{"compound": "m-hafnia", "system": "Al–F defect pair (Al_Hf–F_O), charge +1, spin 1/2, on the O site with 3 Hf at a mean 2.08 Å, about C1 symmetry, nucleus: O with 1 Al at 1.94 Å and 3 Hf at 2.23 to 2.67 Å, 2.4 Å from the atom with the most spin", "method": "PBEsol on HSE06 geometries", "remark": "a lower, rearranged state exists", "isotropic ¹⁷O hyperfine constant A_iso [MHz]": -20.4, "axial component of the ¹⁷O hyperfine tensor, (A∥ − A_iso)/2 [MHz]": -29.3, "quadrupolar coupling constant χ of oxygen-17 [MHz]": -2.97, "integrated spin magnetization in the atom's Voronoi volume [electrons]": 0.193}
{"compound": "α-quartz silicon dioxide", "space_group": "P3₂21, #154", "system": "Ga–H defect pair (Ga_Si–Hᵢ), charge -1, spin 1/2, about C1 symmetry, nucleus: O with 1 Si at 1.58 Å and 1 Ga at 1.84 Å, 1.84 Å from the atom with the most spin", "method": "r2SCAN on HSE06 geometries", "remark": "this charge is never the stable one; in a test radical the isotropic part was over 25% off the all-electron value", "isotropic ¹⁷O hyperfine constant A_iso [MHz]": -65.5, "axial component of the ¹⁷O hyperfine tensor, (A∥ − A_iso)/2 [MHz]": -13.5}
{"compound": "α-aluminum oxide", "space_group": "R-3c, #167", "system": "C–N defect pair (C_O–N_O), charge +1, spin 1, about C1 symmetry, nucleus: O with 4 Al at 1.84 to 2.00 Å, 2.74 Å from the atom with the most spin", "method": "DD-PBE0 on HSE06 geometries", "remark": "the ground state is unsure", "isotropic ¹⁷O hyperfine constant A_iso [MHz]": -9.29, "axial component of the ¹⁷O hyperfine tensor, (A∥ − A_iso)/2 [MHz]": -2.85, "quadrupolar coupling constant χ of oxygen-17 [MHz]": 2.44, "integrated spin magnetization in the atom's Voronoi volume [electrons]": 0.032}